Computed values

MACE-MPA-0 (machine-learned potential) predicts that tetragonal MgAlGaSnAs4 in I-4 (under 3 GPa) has a lowest zone-center optical phonon frequency (negative if imaginary) of 67.05 cm-1.

PET-MAD-S 1.6 (machine-learned potential) gives rhombohedral ordered Ba0.5Ca0.5S in R-3m an atomic volume of 27.9 A^3/atom.

revTPSS predicts that 2H-aluminium nitride ((11-20) biaxial strain, ε = -1.5%) has an energy difference ΔE with respect to the unstrained lattice of 5.882 meV per atom and a mean in-plane normal stress in the tension-positive convention of -5.866 GPa.

PET-OMAD-S+D3(BJ) (machine-learned potential) gives monoclinic SiGeS2Se2 in P2_1 a formation energy from the elements of -0.43 eV per atom.

SevenNet-l3i5 (machine-learned potential) predicts that monoclinic Sc3Rb2CuO6 in C2/m has a bulk modulus K of 77 GPa.

SevenNet-l3i5 (machine-learned potential) gives ZrRuPtZn in Pmmm (remark: without LO-TO splitting) a maximum zone-center phonon frequency (no LO-TO splitting) of 211 cm-1.

r²SCAN gives Ba3LaO4 in C2/m (-4.5% biaxial strain in the (001) plane) (remark: without LO-TO splitting) a maximum zone-center phonon frequency (no LO-TO splitting) of 397 cm-1.

PBEsol predicts that tetragonal Ca2LaAlN in P4/mmm (with the lattice vectors of Ca2LaInN) has a density of states within about 0.2 eV of the Fermi energy of 1.000 states/eV per atom, an intraband plasma frequency ωp (isotropic average) of 2.877 eV, an in-plane Drude plasma frequency of 2.921 eV, a Drude plasma energy ħω_p along the c axis of 2.787 eV, a ρ × λ (directional average) of 17.88 10⁻¹⁶ Ω m² and a basal-plane ρλ of 19.12 10⁻¹⁶ Ω m².